Simulation summary

Q: What does DFT (r2SCAN) give for RbHClF in R3m, #160?
A: The calculated band gap is 5.6 eV.

Q: What does DFT (r2SCAN) give for ScTiN2 in P4/mmm, #123?
A: The calculated band gap is 0.0 eV.

Q: What does hybrid DFT (HSE06) give for Cu2SiS3 in Imm2, #44?
A: The calculated band gap is 1.2 eV.
Experimentally, Cu2SiS3 (phase not stated) has a band gap of 2.56 eV.

Task: estimate the hybrid DFT (HSE06) result for LiLa2FeO6 in R-3, #148.
Answer: calculated band gap 2.8 eV